Simulation summary

r2SCAN run on Zr2RhPt (space group Amm2) finished: bare plasma frequency ω_pl = 4.28 eV, Fermi velocity v_F (rms) = 4.22 ×10⁵ m/s, ρ_0λ product = 12.2 ×10⁻¹⁶ Ω m², minimum plasma frequency = 3.76 eV, maximum plasma frequency = 4.55 eV, best-axis ρλ = 10.9 ×10⁻¹⁶ Ω m²